Relaxed structures from a DFT study of Bi on Si's site next to interstitial Si in Si (Fd-3m)

They can include metastable forms and reference structures, such as a clean host or a free molecule. Learned potentials proposed many of the starting structures, and made any amorphous part.

A periodic cell (BiSi256, net moment 1 μB), relaxed in r2SCAN:
257
Lattice="-10.8885 10.8885 10.8885 10.8885 -10.8885 10.8885 10.8885 10.8885 -10.8885" pbc="T T T"
Si 10.879 10.895 -10.858
Si 9.519 9.528 -9.511
Si 12.22 9.499 -6.808
Si 9.515 12.256 -6.804
Si 13.605 8.157 -5.453
Si 10.878 10.884 -5.453
Si 8.147 13.626 -5.459
Si 8.153 8.147 -5.449
Si 5.443 10.893 -5.445
Si 14.977 4.087 -4.087
Si 6.782 6.768 -4.118
Si 12.238 6.802 -4.092
Si 9.523 9.517 -4.092
Si 6.808 12.257 -4.087
Si 4.085 14.983 -4.078
Si 4.076 4.086 -4.034
Si 5.411 8.145 -2.771
Si 5.441 2.72 -2.686
Si 16.337 2.73 -2.721
Si 8.151 5.43 -2.746
Si 2.713 5.455 -2.689
Si 13.61 5.45 -2.734
Si 10.894 8.173 -2.724
Si 2.727 10.889 -2.725
Si 8.171 10.889 -2.734
Si 5.451 13.616 -2.721
Si 2.729 16.3 -2.67
Si 14.973 1.367 -1.362
Si 12.244 4.036 -1.435
Si 9.517 6.796 -1.399
Si 1.364 9.532 -1.36
Si 6.757 9.523 -1.435
Si 4.087 12.252 -1.362
Si 4.087 1.366 -1.313
Si 9.536 1.36 -1.35
Si 20.37 1.369 -1.292
Si 1.358 4.14 -1.278
Si 6.809 4.088 -1.348
Si 4.081 6.815 -1.35
Si 1.36 14.948 -1.331
Si 4.09 17.65 -1.292
Si 10.889 5.382 -0.098
Si 8.103 8.168 -0.098
Si 5.456 -0.001 0.033
Si 10.9 0.002 0.008
Si 16.316 0.007 0.017
Si 2.72 2.735 0.033
Si 8.173 2.725 0.008
Si 13.605 2.732 -0.015
Si 19.019 2.738 0.042
Si -0.01 5.488 0.049
Si 5.446 5.452 0.008
Si 2.723 8.179 0.008
Si 5.453 10.884 -0.015
Si 2.728 13.595 0.017
Si 0.003 16.332 0.017
Si 5.459 16.298 0.042
Si 2.727 19.047 0.03
Si 12.233 6.733 1.245
Si 9.454 9.512 1.245
Si 4.089 -1.367 1.382
Si 9.56 -1.362 1.387
Si 14.966 -1.363 1.366
Si 1.354 1.368 1.382
Si 6.816 1.365 1.377
Si 12.261 1.368 1.358
Si 17.665 1.371 1.386
Si -1.379 4.104 1.381
Si 4.086 4.095 1.377
Si 9.54 4.091 1.354
Si 14.953 4.11 1.354
Si 1.359 6.839 1.387
Si 6.812 6.819 1.354
Si 4.089 9.54 1.358
Si 1.358 12.245 1.366
Si 6.831 12.232 1.354
Si 4.092 14.944 1.386
Si -1.361 14.969 1.362
Si 1.361 17.687 1.378
Si 10.571 7.85 2.469
Si 5.456 -2.733 2.731
Si 16.327 -2.726 2.725
Si 2.7 -0.021 2.73
Si 8.181 0 2.728
Si 13.616 0.005 2.721
Si 19.041 0.004 2.73
Si -0.012 2.735 2.731
Si 5.425 2.704 2.727
Si 10.898 2.73 2.716
Si 16.307 2.745 2.725
Si 8.135 5.414 2.721
Si 2.721 5.46 2.728
Si 13.583 5.475 2.714
Si -0.012 8.189 2.728
Si 5.451 8.177 2.716
Si 2.726 10.896 2.721
Si 8.196 10.862 2.713
Si -0.005 13.607 2.725
Si 5.466 13.586 2.725
Si 2.725 16.32 2.73
Si -0.04 19.016 2.73
Si 6.817 -1.365 4.081
Si 12.264 -1.365 4.072
Si 17.687 -1.365 4.087
Si 4.065 1.344 4.08
Si 9.543 1.367 4.078
Si 14.972 1.368 4.084
Si 1.356 4.096 4.081
Si 6.782 4.061 4.076
Si 12.258 4.09 4.08
Si 9.456 6.735 4.146
Si -1.375 6.825 4.085
Si 4.088 6.822 4.078
Si 1.356 9.543 4.072
Si 6.81 9.537 4.08
Si -4.087 9.552 4.1
Si -1.374 12.243 4.075
Si 4.089 12.251 4.084
Si 1.356 14.966 4.087
Si -1.421 17.635 4.074
Si 4.089 17.683 4.085
Si 8.182 -2.73 5.433
Si 13.606 -2.729 5.434
Si 5.449 -0.002 5.432
Si 10.914 0.003 5.424
Si 2.719 2.728 5.432
Si 8.178 2.729 5.43
Si 13.622 2.732 5.442
Si -0.009 5.461 5.433
Si 5.45 5.457 5.43
Si 2.723 8.194 5.424
Si -0.008 10.885 5.434
Si 5.453 10.901 5.442
Si -2.777 13.577 5.417
Si 2.725 13.611 5.444
Si -0.02 16.32 5.439
Si 5.458 16.314 5.43
Si 10.905 -5.447 5.457
Si 10.91 5.436 5.461
Si -2.726 8.184 5.457
Si 8.157 8.189 5.461
Si -5.419 10.796 5.596
Si 9.53 -6.801 6.821
Si 6.812 -4.093 6.782
Si 12.256 -4.081 6.816
Si 4.082 -1.362 6.785
Si 9.561 -1.365 6.77
Si 14.955 -1.362 6.783
Si 1.359 1.361 6.785
Si 6.819 1.366 6.778
Si 12.27 1.363 6.791
Si -1.373 4.091 6.782
Si 4.087 4.098 6.779
Si 9.538 4.082 6.805
Si -4.08 6.809 6.821
Si 1.356 6.84 6.77
Si 6.803 6.817 6.805
Si -1.36 9.535 6.816
Si 4.084 9.549 6.791
Si 1.359 12.234 6.783
Si 6.815 12.253 6.811
Si -1.4 14.95 6.771
Si 12.235 6.765 6.892
Si 9.485 9.514 6.892
Si -4.081 12.243 6.855
Si -6.683 9.441 7.037
Si 5.448 -2.735 8.122
Si 2.731 0.01 8.141
Si 8.209 0.003 8.105
Si -0.014 2.727 8.122
Si 5.461 2.74 8.127
Si 10.916 2.72 8.148
Si 2.723 5.489 8.105
Si 5.441 8.195 8.148
Si -0.023 13.579 8.118
Si 8.161 -5.437 8.166
Si 10.893 -2.717 8.167
Si -2.716 5.44 8.166
Si 8.179 5.459 8.152
Si 0.004 8.172 8.167
Si 10.887 8.166 8.217
Si -8.163 10.893 8.228
Si -2.712 10.881 8.199
Si 2.721 10.895 8.163
Si 8.132 10.896 8.218
Si 10.816 -8.069 8.333
Si -5.348 8.095 8.333
Si 6.865 -1.388 9.42
Si 1.333 4.145 9.42
Si 6.799 -6.793 9.535
Si 4.084 -4.06 9.516
Si 9.53 -4.079 9.529
Si 1.38 -1.341 9.516
Si -1.339 1.363 9.516
Si 4.105 1.384 9.476
Si 9.564 1.354 9.481
Si -4.072 4.078 9.535
Si 6.819 4.098 9.496
Si -1.358 6.809 9.529
Si 4.075 6.843 9.481
Si 1.365 9.532 9.528
Si 9.521 6.801 9.552
Si -9.527 9.529 9.571
Si -4.027 9.525 9.611
Si 6.781 9.528 9.558
Si 5.563 0.006 10.738
Si 2.727 2.842 10.738
Si 8.237 2.748 10.814
Si 5.469 5.516 10.814
Si 5.433 -5.422 10.884
Si 2.767 -2.651 10.9
Si 8.162 -2.714 10.871
Si 0.07 0.046 10.9
Si 10.889 0.002 10.885
Si -2.701 2.712 10.884
Si 0.007 5.442 10.871
Si -2.68 8.158 10.938
Si 2.723 8.168 10.885
Si 8.164 8.171 10.905
Si 6.895 1.364 12.108
Si 4.085 4.174 12.108
Si 6.784 -4.051 12.246
Si 9.515 -1.353 12.241
Si 4.218 -1.212 12.215
Si 1.509 1.497 12.215
Si -1.33 4.063 12.246
Si 1.368 6.794 12.241
Si -4.063 6.789 12.27
Si 6.802 6.807 12.251
Si 3.637 0.916 13.287
Si 5.351 2.63 13.308
Bi 1.482 -1.238 13.53
Si 8.143 -5.415 13.615
Si 5.439 -2.665 13.613
Si 8.15 0.018 13.59
Si 0.056 2.718 13.613
Si -2.694 5.422 13.615
Si 2.739 5.429 13.59
Si 8.078 5.357 13.609
Si 0.022 8.155 13.617
Si 6.649 3.928 14.914
Si 6.782 -6.781 14.97
Si 4.058 -4.033 14.963
Si -1.312 1.337 14.963
Si -4.06 4.061 14.97
Si 1.385 4.08 14.988
Si -1.343 6.793 14.973
Si 4.076 6.793 14.963
Si 3.523 0.802 15.569
Si 1.896 -0.825 15.992
Si 5.425 -5.412 16.331
Si -2.691 2.704 16.331
Si 5.41 5.391 16.306
Si 2.629 2.748 16.485
Si 2.854 -2.815 16.59
Si -0.094 0.133 16.59
Si 1.273 1.484 17.925

A periodic cell (BiSi256, charge -1), relaxed in r2SCAN:
257
Lattice="-10.8885 10.8885 10.8885 10.8885 -10.8885 10.8885 10.8885 10.8885 -10.8885" pbc="T T T"
Si 10.878 10.896 -10.856
Si 9.517 9.528 -9.51
Si 12.221 9.5 -6.808
Si 9.514 12.257 -6.803
Si 8.152 8.147 -5.452
Si 13.606 8.156 -5.452
Si 10.877 10.884 -5.453
Si 8.144 13.629 -5.46
Si 6.782 6.768 -4.118
Si 12.237 6.799 -4.094
Si 9.521 9.515 -4.094
Si 6.802 12.255 -4.093
Si 4.087 14.983 -4.075
Si 4.075 4.086 -4.03
Si 5.411 8.147 -2.772
Si 5.442 2.72 -2.683
Si 16.336 2.73 -2.721
Si 8.154 5.433 -2.744
Si 13.612 5.444 -2.744
Si 2.713 5.457 -2.687
Si 10.895 8.174 -2.726
Si 2.728 10.889 -2.725
Si 8.165 10.891 -2.744
Si 5.451 13.615 -2.721
Si 2.729 16.298 -2.667
Si 14.971 1.369 -1.361
Si 12.244 4.038 -1.439
Si 9.519 6.798 -1.398
Si 1.364 9.533 -1.36
Si 6.759 9.522 -1.439
Si 4.09 12.249 -1.361
Si 4.089 1.367 -1.308
Si 9.538 1.361 -1.35
Si 20.368 1.372 -1.289
Si 1.356 4.145 -1.273
Si 6.811 4.089 -1.347
Si 4.082 6.817 -1.35
Si 1.362 14.946 -1.329
Si 4.094 17.647 -1.289
Si 10.901 5.391 -0.098
Si 8.112 8.18 -0.098
Si 5.46 -0.001 0.036
Si 10.902 0.003 0.008
Si 16.314 0.007 0.018
Si 2.721 2.739 0.036
Si 8.178 2.729 0.008
Si 13.604 2.737 -0.015
Si 19.016 2.741 0.044
Si 5.45 5.456 0.008
Si 2.724 8.18 0.008
Si 5.459 10.883 -0.015
Si 2.729 13.592 0.018
Si 0.002 16.328 0.019
Si 5.463 16.294 0.044
Si 2.729 19.045 0.032
Si -0.012 5.493 0.053
Si 12.236 6.752 1.249
Si 9.473 9.515 1.249
Si 9.547 4.098 1.35
Si 6.82 6.826 1.35
Si 4.092 -1.368 1.383
Si 9.564 -1.363 1.388
Si 14.964 -1.364 1.366
Si 1.353 1.37 1.383
Si 6.821 1.367 1.377
Si 12.26 1.372 1.358
Si 17.662 1.374 1.388
Si -1.383 4.109 1.383
Si 4.089 4.099 1.377
Si 14.948 4.119 1.356
Si 1.359 6.843 1.388
Si 4.093 9.539 1.358
Si 1.357 12.242 1.366
Si 6.841 12.227 1.356
Si 4.096 14.94 1.388
Si 1.361 17.684 1.379
Si 10.586 7.865 2.47
Si 2.702 -0.02 2.73
Si 8.185 0.001 2.729
Si 13.614 0.005 2.719
Si 19.038 0.006 2.731
Si -0.014 2.738 2.732
Si 5.429 2.708 2.727
Si 10.9 2.735 2.716
Si 16.303 2.751 2.724
Si 8.143 5.421 2.718
Si 2.722 5.463 2.729
Si 13.581 5.489 2.715
Si -0.016 8.193 2.727
Si 5.457 8.178 2.716
Si 2.727 10.892 2.719
Si 8.21 10.86 2.714
Si -0.007 13.603 2.724
Si 5.472 13.581 2.724
Si 2.727 16.317 2.731
Si -0.039 19.016 2.73
Si 6.82 -1.365 4.081
Si 12.264 -1.365 4.072
Si 17.684 -1.366 4.085
Si 4.068 1.346 4.079
Si 9.546 1.37 4.078
Si 14.968 1.371 4.081
Si 1.357 4.099 4.081
Si 6.788 4.066 4.073
Si 12.26 4.097 4.079
Si 9.466 6.744 4.137
Si -1.378 6.828 4.084
Si 4.091 6.824 4.078
Si 1.356 9.543 4.072
Si 6.818 9.538 4.079
Si -4.096 9.553 4.1
Si -1.378 12.24 4.074
Si 4.092 12.247 4.081
Si 1.355 14.962 4.085
Si -1.421 17.635 4.071
Si 4.09 17.681 4.085
Si 8.186 -2.732 5.431
Si 13.605 -2.731 5.434
Si 5.451 -0.002 5.431
Si 10.915 0.003 5.424
Si 16.326 0.005 5.439
Si 2.72 2.729 5.431
Si 8.179 2.731 5.43
Si 13.621 2.736 5.442
Si -0.011 5.464 5.43
Si 5.453 5.458 5.43
Si 2.724 8.194 5.424
Si -0.009 10.883 5.434
Si 5.457 10.9 5.442
Si -2.777 13.577 5.42
Si 2.727 13.605 5.439
Si -0.02 16.318 5.437
Si 5.462 16.311 5.429
Si 10.907 -5.453 5.458
Si 10.911 5.443 5.461
Si -2.731 8.186 5.458
Si 8.164 8.189 5.461
Si -5.421 10.794 5.607
Si 9.529 -6.801 6.824
Si 6.814 -4.092 6.781
Si 12.254 -4.082 6.817
Si 4.083 -1.36 6.785
Si 9.56 -1.364 6.77
Si 14.954 -1.363 6.781
Si 1.361 1.361 6.785
Si 6.819 1.368 6.779
Si 12.271 1.364 6.79
Si -1.371 4.092 6.781
Si 4.089 4.097 6.779
Si 9.54 4.085 6.804
Si -4.079 6.807 6.824
Si 1.358 6.839 6.77
Si 6.806 6.819 6.804
Si -1.361 9.533 6.817
Si 4.086 9.55 6.79
Si 1.358 12.232 6.781
Si 6.816 12.254 6.813
Si -1.399 14.949 6.771
Si 4.088 14.969 6.796
Si 12.237 6.765 6.9
Si 9.487 9.515 6.9
Si -4.081 12.242 6.859
Si -6.681 9.44 7.053
Si 5.449 -2.736 8.118
Si 2.73 0.009 8.14
Si 8.205 0 8.106
Si -0.014 2.728 8.118
Si 5.457 2.735 8.132
Si 10.916 2.72 8.147
Si 2.721 5.484 8.106
Si 5.441 8.195 8.147
Si -0.02 13.578 8.117
Si 8.161 -5.436 8.167
Si 10.892 -2.717 8.168
Si -2.715 5.439 8.167
Si 8.178 5.457 8.153
Si 0.004 8.171 8.168
Si 10.886 8.165 8.223
Si -8.161 10.894 8.236
Si -2.71 10.88 8.201
Si 2.722 10.895 8.163
Si 8.132 10.896 8.222
Si 10.815 -8.065 8.34
Si -5.343 8.093 8.34
Si 6.856 -1.382 9.423
Si 1.339 4.134 9.423
Si 6.795 -6.789 9.537
Si 4.077 -4.06 9.5
Si 9.526 -4.076 9.531
Si 1.378 -1.343 9.51
Si -1.339 1.356 9.5
Si 4.102 1.38 9.482
Si 9.563 1.353 9.478
Si -4.068 4.073 9.537
Si 6.817 4.096 9.495
Si -1.354 6.804 9.531
Si 4.075 6.841 9.478
Si 1.366 9.531 9.528
Si 9.52 6.799 9.555
Si -9.527 9.529 9.575
Si -4.022 9.523 9.616
Si 6.779 9.529 9.559
Si 5.54 -0.01 10.753
Si 8.232 2.741 10.814
Si 2.712 2.819 10.753
Si 5.463 5.51 10.814
Si 5.426 -5.414 10.879
Si 2.773 -2.651 10.891
Si 8.155 -2.711 10.871
Si 10.886 0.002 10.884
Si 0.071 0.052 10.891
Si -2.693 2.705 10.879
Si 0.011 5.434 10.871
Si -2.674 8.155 10.941
Si 2.723 8.164 10.884
Si 8.161 8.169 10.907
Si 6.885 1.36 12.106
Si 4.082 4.163 12.106
Si 6.773 -4.041 12.249
Si 9.509 -1.351 12.241
Si 4.175 -1.208 12.249
Si 1.513 1.454 12.248
Si -1.32 4.052 12.249
Si 9.524 4.075 12.249
Si 1.37 6.787 12.241
Si 6.797 6.803 12.249
Si -4.058 6.784 12.272
Si 3.661 0.939 13.311
Si 5.359 2.638 13.314
Bi 1.498 -1.222 13.542
Si 8.135 -5.409 13.613
Si 5.423 -2.659 13.615
Si 8.141 0.018 13.59
Si 0.063 2.701 13.615
Si -2.687 5.413 13.613
Si 2.739 5.42 13.59
Si 8.078 5.357 13.608
Si -5.429 8.153 13.621
Si 0.026 8.151 13.616
Si 5.436 8.16 13.613
Si 6.653 3.932 14.916
Si 6.777 -6.776 14.972
Si 4.048 -4.021 14.969
Si -1.3 1.326 14.969
Si -4.055 4.056 14.972
Si 1.386 4.071 14.988
Si -1.339 6.788 14.972
Si 4.073 6.789 14.963
Si 3.524 0.802 15.582
Si 1.895 -0.827 15.997
Si 5.419 -5.406 16.333
Si -2.685 2.697 16.332
Si 5.41 5.39 16.308
Si 2.627 2.746 16.496
Si 2.854 -2.809 16.606
Si -0.087 0.133 16.606
Si 1.273 1.486 17.941
